DFT results

O8 Rb1 S2 Tl1 (R32) / DD-RSH-CAM / computed E$_{gap}$ (HOMO-LUMO) 6.314 eV
NaCl-type tin monoselenide, P$_\text{Se}$, 1 in 16 / DFT-LDA / computed E$_{gap}$ (HOMO-LUMO) 0.000 eV
Ge3 S1 Se4 Sn2 (Cm), Vac$_\text{Ge}^{×}$ (site 2 of 3), 30-atom cell / HSE / computed E$_{gap}$ (HOMO-LUMO) 0.000 eV
Al4 Ga1 N8 Sc3 (Cm), Vac$_\text{N}^{×}$ (site 2 of 8), 32-atom cell / HSE / computed E$_{gap}$ (HOMO-LUMO) 0.000 eV
Ga3Al5P4As4 (R3m), neutral P vacancy (site 3 of 4), 48-atom cell / r²SCAN (remark: doubtful: the moment doesn't fit the electron count, so bands are partly filled on this k-mesh) / computed E$_{gap}$ (HOMO-LUMO) 0.000 eV
alpha-Al2O3 (R-3c), Pt substituting for Al, 1 in 16 / DD-RSH-CAM / computed E$_{gap}$ (HOMO-LUMO) 4.047 eV / cell spin magnetic moment 1 μB / maximum site-projected spin moment 0.592 μB
Hg5S3Se2 (C2), Cl substituting for S (site 2 of 2), 11.1% Cl / r²SCAN / computed E$_{gap}$ (HOMO-LUMO) 0.000 eV
stannite-type CZTSe, In$_\text{Cu}$, 1 in 10 / HSE / computed E$_{gap}$ (HOMO-LUMO) 0.000 eV
Al2 Ga4 N1 P5 (P3m1) / WC / computed E$_{gap}$ (HOMO-LUMO) 0.000 eV
trigonal Se (P3121), Cu substituting for Se, 11.1% Cu / HSE / computed E$_{gap}$ (HOMO-LUMO) 0.000 eV
Ge7Si7C2 (P1), B substituting for C (next to 4 Si), 1 in 4 / HSE / computed E$_{gap}$ (HOMO-LUMO) 0.000 eV
hexagonal gadolinium indate, N$_\text{O}$ (site 4 of 4), 1 in 18 / HSE / computed E$_{gap}$ (HOMO-LUMO) 2.435 eV / cell spin magnetic moment 43 μB / maximum site-projected spin moment 6.868 μB
Te (P3121), Be substituting for Te, 11.1% Be / PBEsol+D3 / computed E$_{gap}$ (HOMO-LUMO) 0.000 eV
Cr2 Ni1 O6 Ti1 (R3), Bi$_\text{Ti}$, 1 in 4 / HSE / computed E$_{gap}$ (HOMO-LUMO) 1.547 eV / cell spin magnetic moment 15 μB / maximum site-projected spin moment 2.615 μB
Bi1 S4 Tl2 Y1 (P2/m), Sn$_\text{Bi}$, 1 in 4 / DFT-LDA / computed E$_{gap}$ (HOMO-LUMO) 0.000 eV
Ge2 S1 Se7 Sn2 (P3m1), Ge$_\text{Se}^{×}$ (site 1 of 7), 36-atom cell / mBEEF (remark: doubtful: a label or description may not fit the structure that was computed) / computed E$_{gap}$ (HOMO-LUMO) 0.000 eV
In2NP (Cm), neutral In vacancy (site 1 of 6), 36-atom cell / HSE / computed E$_{gap}$ (HOMO-LUMO) 0.000 eV
As5 Ga6 P1 (R3), P$_\text{Ga}^{×}$ (site 1 of 4), 24-atom cell / PBEsol+D3 / computed E$_{gap}$ (HOMO-LUMO) 0.000 eV
stannite-type Cu$_{2}$ZnGeTe$_{4}$, Nb$_\text{Ge}$, 1 in 5 / GGA-PBEsol / computed E$_{gap}$ (HOMO-LUMO) 0.000 eV
copper mercury iodide (P-42m) / DD-RSH-CAM / computed E$_{gap}$ (HOMO-LUMO) 2.054 eV
copper titanate (P-1), Vac$_\text{Ti}^{×}$, 30-atom cell / mBEEF / computed E$_{gap}$ (HOMO-LUMO) 0.133 eV
Al3 Ga3 N2 P4 (Pm), Vac$_\text{Al}^{×}$ (site 1 of 3), 24-atom cell / HSE12s (remark: doubtful: the moment doesn't fit the electron count, so bands are partly filled on this k-mesh) / computed E$_{gap}$ (HOMO-LUMO) 0.000 eV / cell spin magnetic moment 1.998 μB / maximum site-projected spin moment 0.344 μB
delafossite CuInO2 (R-3m), Ge substituting for O, 1 in 26 / DFT-LDA / computed E$_{gap}$ (HOMO-LUMO) 0.000 eV
In3AlP3Sb (Pm) / DFT-LDA (remark: doubtful: the k-points may have missed a band edge, or a crossing of bands) / computed E$_{gap}$ (HOMO-LUMO) 0.190 eV
Pt2 S8 Se2 Sn3 (P3m1), Sb$_\text{S}$ (site 5 of 8), 1 in 24 / r2SCAN+D3(BJ) / computed E$_{gap}$ (HOMO-LUMO) 0.000 eV
As4 Ga1 In3 (Pm) / r2SCAN+D3(BJ)-ATM / computed E$_{gap}$ (HOMO-LUMO) 0.114 eV
Al1 Ga2 In3 N6 (P2), C$_\text{N}$ (next to 2 Ga and 2 In), 1 in 12 / M06-2X / computed E$_{gap}$ (HOMO-LUMO) 0.000 eV
tetradymite-type Sb$_{2}$SeTe$_{2}$ / rVV10 / computed E$_{gap}$ (HOMO-LUMO) 0.133 eV
MgZn6O7 (I-4m2), Fe substituting for Zn (site 3 of 3), 8.33% Fe / DD-RSH-CAM / computed E$_{gap}$ (HOMO-LUMO) 1.971 eV / cell spin magnetic moment 4 μB / maximum site-projected spin moment 3.566 μB
F6 Mo1 V1 (R-3), Mo$_\text{V}^{×}$, 32-atom cell / HSE / computed E$_{gap}$ (HOMO-LUMO) 1.997 eV / maximum site-projected spin moment 2.010 μB
In3 Sc2 Te6 Y1 (C2/m), Sb$_\text{Te}$ (site 1 of 2), 1 in 18 / HSE / computed E$_{gap}$ (HOMO-LUMO) 0.000 eV
In7P3AsSb3 (Cm) / DFT-LDA / computed E$_{gap}$ (HOMO-LUMO) 0.000 eV